Calculated properties

formula  system  theory  remark  result
clean molybdenum (110) surface  reaction Mo(MeCp)(CO)2(NO) → Mo(MeCp)(CO)2* + NO* (Mo(MeCp)(CO)2(NO) = dicarbonyl(methylcyclopentadienyl)(nitrosyl)molybdenum), 1.12 nm² supercell  r2SCAN+rVV10  not checked against measurements  reaction energy to the adsorbed products relative to the separated reactants (annealed surface) -5.41 eV
splitting of BH₂OC(CH₃)(CHC(CH₃)(O))* on Ru(0001) into co-product adsorbates acetylacetonate (acac*) and BH₂*  acac: acetylacetonate  rev-vdW-DF2  not checked against measurements  reaction energy for separately adsorbed reactants and products 0.41 eV